DFT results

compound  symmetry  method  E_form [eV atom⁻¹]
LiNbFeGa  F-43m  DFT-PBEsol  -0.20
AgCuSF6  P1  r2SCAN+rVV10  -1.63